Crystal	Space group	Functional	Result	observed
Re2OsSi2	I4/mmm	PBEsol	density 15.68 g/cm³; states at Fermi level 0.32 per eV per atom	-
tetragonal lanthanum diiodide	I4/mmm	r2SCAN	density 5.68 g/cm³; energy above competing phases 32 meV/atom; cohesive energy 3.78 eV/atom; states at Fermi level 0.38 per eV per atom	-
rhombohedral intermetallic Ba3Pd2	R3m	r2SCAN	density 5.02 g/cm³; energy above competing phases 39 meV/atom; cohesive energy 3.33 eV/atom; states at Fermi level 0.40 per eV per atom	-
trigonal iridium platinum boride Ir2Pt2B	P3m1	r2SCAN	density 19.72 g/cm³; energy above competing phases 70 meV/atom; cohesive energy 6.47 eV/atom; states at Fermi level 0.87 per eV per atom	-
orthorhombic potassium indium phosphide K3InP2	Ibam	r2SCAN+rVV10	density 2.64 g/cm³; energy above competing phases -21 meV/atom; cohesive energy 2.61 eV/atom	density = 2.58 g/cm³ (orthorhombic, X-ray density)
orthorhombic Sn2SICl	Pnma	r2SCAN	density 4.39 g/cm³; energy above competing phases 27 meV/atom; cohesive energy 3.08 eV/atom	-
cubic intermetallic Zr4TcOs3	Im-3m	r2SCAN	density 12.24 g/cm³; energy above competing phases -3 meV/atom; cohesive energy 7.28 eV/atom; states at Fermi level 0.25 per eV per atom	-
tetragonal bismuth thorium iodide BiThI	P4/nmm	r2SCAN+rVV10	density 9.51 g/cm³; energy above competing phases 450 meV/atom; cohesive energy 4.06 eV/atom; states at Fermi level 1.09 per eV per atom	-
tetragonal intermetallic LiCu3Be2	P4/mmm	r2SCAN	density 5.63 g/cm³; cohesive energy 3.54 eV/atom; states at Fermi level 0.227 per eV per atom	-
tetragonal copper tantalum telluride CuTaTe5	I-4	r2SCAN+rVV10	density 6.35 g/cm³; energy above competing phases 206 meV/atom; cohesive energy 3.62 eV/atom	-
cubic palladium gallium germanide PdGaGe	F-43m	r2SCAN	density 7.83 g/cm³; cohesive energy 3.92 eV/atom; states at Fermi level 0.299 per eV per atom	-
double perovskite strontium aluminum tantalate	Fm-3m	r2SCAN	density 6.74 g/cm³; energy above competing phases -55 meV/atom; cohesive energy 6.59 eV/atom	-